An O atom (neighbours Ga at 1.81 Å (which has 4 O), In at 2.12 Å (6 O), In at 2.32 Å (6 O)) in amorphous InGaZnO4 (defect-free, quenched sample 5, 1 eV broadening, energy scale calibrated to ZnO's measured peak) was studied in r2SCAN with half a core hole (remark: such values missed their lab check; a learned potential made the glass), where its O K-edge XANES onset energy at σ = 0.25 Mb equals 531.47 eV, its O K-edge absorption centroid position in the 528–548 eV window equals 538.87 eV, its O K-edge XAS peak position (1st of 3 peaks) equals 534.7 eV, its photon energy of O K-edge absorption peak 2 of 3 equals 537.9 eV and its energy position of peak 3 of 3 in the O K-edge absorption spectrum equals 544.6 eV.